Computed values

aqueous [TiF3(H2O)3]⁺, distorted octahedral, singlet; ωB97M-V/SMD//B3LYP-D4 with no outer waters; q_IAO(Ti) 1.69 e; mean partial charge per fluorine ligand in the intrinsic atomic orbital basis -0.45 e; average intrinsic atomic orbital (IAO) charge per coordinated water molecule 0.22 e; charge of the most positive hydrogen atom in the intrinsic atomic orbital basis 0.454 e
aqueous species TiOF(OH)3²⁻, distorted square pyramidal, singlet; ωB97M-V/SMD//B3LYP-D4 with no outer waters; q_IAO(Ti) 1.42 e; fluorine ligand partial charge from intrinsic atomic orbital analysis -0.67 e; mean IAO charge of the hydroxo ligands -0.61 e; IAO charge q(O) of the oxo group -0.91 e; charge of the most positive hydrogen atom in the intrinsic atomic orbital basis 0.371 e